Computed values

crystal, symmetry, system, experiment, functional, workfunction [eV]
Zr, R-3m, (10-17) surface, "Zr (P63/mmc): work function = 4 eV (polycrystal, preferred literature value)", r²SCAN+D4, 3.85
Sc2Si3, Fdd2, (120) surface, -, r2SCAN, 4.10
Ba2CdTaO6(100), Fm-3m, -, -, r2SCAN, 4.27
LaCu4P3(102), P4/nmm, -, -, r2SCAN, 4.07
ReB2-type ruthenium diboride(10-10), -, -, -, r²SCAN+rVV10, 5.06
NaAu2Tl, P63/mmc, (21-30) surface, -, r2SCAN, 3.59
CsCl-type CaPd(211), -, -, -, r2SCAN, 2.82
BaCu2Zn9(110), I41/amd, -, -, r2SCAN, 3.23